First-principles data

r²SCAN+U run on Hg2TiO4 (space group Fddd) finished: K_0 = 53 GPa
r²SCAN, harmonic run on CaCuZn4 (space group P-6m2), element: Zn finished: lowest optical phonon frequency ω_opt(Γ) in r2SCAN (< 0 if imaginary) = 93 cm-1, r2SCAN wavenumber of the highest optical mode at Γ excluding the non-analytical term = 234 cm-1, r2SCAN frequency of the softest cell-doubling mode (imaginary shown as negative) = 50 cm-1, phonon ω_min (r2SCAN, negative if imaginary, else 0) = 0 cm-1, highest r2SCAN phonon frequency = 260 cm-1, avg. phonon freq. (DFT, r2SCAN) = 140 cm-1